Crystal; Symmetry; System; Functional; Remark; Effective defect formation energy in the stoichiometric compound at low temperature [eV]
Ni3Si; Pm-3m; added Si atom, having taken the site of one Ni, which it pushed off; r²SCAN + dilute-defect thermodynamics; "not checked against measurements; may not be converged with the cell's size"; 4.42